{"compound": "C7H8CuIN2O2", "space_group": "#2", "method": "r²SCAN+rVV10", "elastic constant C45 [GPa]": -1.9, "elastic constant C46 [GPa]": 4.1, "elastic constant C56 [GPa]": -1.3}
{"compound": "Zr2Nb", "space_group": "#12", "method": "r2SCAN meta-GGA", "elastic constant C46 [GPa]": 1.9}
{"compound": "PdRhTe4", "space_group": "#10", "method": "r²SCAN+rVV10", "elastic constant C44 [GPa]": 31.3, "elastic constant C55 [GPa]": 27.0, "elastic constant C66 [GPa]": 23.7, "elastic constant C15 [GPa]": 4.4, "elastic constant C25 [GPa]": -6.9, "elastic constant C35 [GPa]": 19.5}
{"compound": "Sr6CoRu2O12", "space_group": "#12", "method": "r²SCAN+U", "elastic constant C11 [GPa]": 202, "elastic constant C12 [GPa]": 82.1, "elastic constant C13 [GPa]": 79.3, "elastic constant C22 [GPa]": 203, "elastic constant C23 [GPa]": 82.7, "elastic constant C33 [GPa]": 233}
{"compound": "Zn2AlAsO6", "space_group": "#15", "method": "r2SCAN meta-GGA", "elastic constant C44 [GPa]": 117, "elastic constant C55 [GPa]": 55.8, "elastic constant C66 [GPa]": 34.7, "elastic constant C15 [GPa]": 14.6, "elastic constant C25 [GPa]": 30.0, "elastic constant C35 [GPa]": -26.3}
{"compound": "Mg3MoO6", "space_group": "#146", "method": "r2SCAN meta-GGA", "elastic constant C15 [GPa]": -5.3}
{"compound": "VFeP", "space_group": "Pnma", "method": "r2SCAN meta-GGA", "elastic constant C44 [GPa]": 152, "elastic constant C55 [GPa]": 161, "elastic constant C66 [GPa]": 150}
{"compound": "CuAuSe4", "space_group": "#11", "method": "r2SCAN meta-GGA", "elastic constant C46 [GPa]": 5.6}